Hg$_2$GeTe$_4$ (I$\bar{4}$) by hybrid DFT (HSE06) (remark: without LO-TO splitting) → top zone-centre optical mode 238 cm^-1